Simulation summary

formula	symmetry	case	theory	result
AlN2Ti	I41/amd	P hopping between interstitial positions, ground state P on an N site with that N atom ejected, highest saddle for diffusion in the (001) plane, P coordinated by 2 N and 1 Al, host Al relaxed off lattice sites	r²SCAN	lower vibrational energy ħω of P perpendicular to the migration path (host atoms fixed) 59 meV; higher vibrational energy ħω of P perpendicular to the migration path (host atoms fixed) 75 meV
Ta (tantalum)	Im-3m	one phosphorus atom captured by a single vacancy, P coordinated by 14 Ta	r²SCAN	energy quantum of the softest of the three localised phosphorus vibrations with the host held fixed 18 meV; second-lowest of the three local vibrational mode energies of P (host atoms fixed) 18 meV; highest P vibrational frequency ħω in the rigid-lattice approximation 18 meV
IrSi (iridium monosilicide)	Pnma	P hopping between interstitial positions, ground state P on an Si site with that Si atom ejected, highest saddle for diffusion in the (001) plane, P coordinated by 1 Si and 4 Ir, host Si relaxed off lattice sites	r²SCAN	lower vibrational energy ħω of P perpendicular to the migration path (host atoms fixed) 40 meV; higher vibrational energy ħω of P perpendicular to the migration path (host atoms fixed) 65 meV
Al (aluminum)	Fm-3m	one phosphorus atom captured by a single vacancy, P coordinated by 12 Al	r²SCAN	energy quantum of the softest of the three localised phosphorus vibrations with the host held fixed 9 meV; second-lowest of the three local vibrational mode energies of P (host atoms fixed) 9 meV; highest P vibrational frequency ħω in the rigid-lattice approximation 9 meV